Simulation summary

- lithium technetium oxide LiTcO3 [#221]: DFT (r2SCAN) largest atomic moment 0.68 μB, magnetisation 0.00 T, size of the spin polarisation at Fermi level 0.0 %, lead of parallel spins over the best other order -30 meV per magnetic atom
- NiPS [Pmn21]: DFT (r2SCAN) (remark: the magnetic order is undecided) largest atomic moment 0.46 μB, magnetisation 0.15 T, size of the spin polarisation at Fermi level 9 %, lead of parallel spins over the best other order 3 meV per magnetic atom
- Dy2TiAl3 [R-3m]: DFT (r2SCAN) (remark: 4f moments left out) largest atomic moment 0.66 μB, magnetisation 0.00 T, size of the spin polarisation at Fermi level 0.0 %, lead of parallel spins over the best other order -18 meV per magnetic atom
- titanium antimonide Ti3Sb [#67]: DFT (r2SCAN) largest atomic moment 1.05 μB, magnetisation 0.00 T, size of the spin polarisation at Fermi level 0.0 %, lead of parallel spins over the best other order -21 meV per magnetic atom